Computed values

## monoclinic Pb7O4(BO3)Br3 [C2/c, monoclinic]
vdW-DF3-opt2 results
enthalpy of formation: -1.40 eV per atom

## h-terbium indate
PBEsol results
enthalpy of formation: -2.65 eV per atom

## K2AgVS4 [Fddd]
LAK results
enthalpy of formation: -1.14 eV per atom

## L12 TaRh3 [Pm-3m, cubic]
MS2 results
enthalpy of formation: -0.64 eV per atom